| Formula | Symmetry | System | Functional | Remark | Net spin on the atom (in its Voronoi cell) [electrons] |
|---|---|---|---|---|---|
| monoclinic HfO2 | - | Ba_Hf-Ti_Hf, charge -3, spin 1/2, about C1 symmetry, nucleus: Hf with 7 O at 2.06 to 2.21 Å, 3.2 Å from the atom with the most spin | r2SCAN on HSE06 geometries | - | 0.001 |
| 4H-SiC | P6_3mc | B_C-F_i, 4H polytype, charge -1, spin 1/2, on the quasi-cubic site of C, about Cs symmetry, nucleus: Si with 3 C at 1.87 to 1.90 Å and 1 B at 1.91 Å, 1.91 Å from the atom with the most spin | PBEsol on HSE06 geometries | this charge is never the stable one | 0.043 |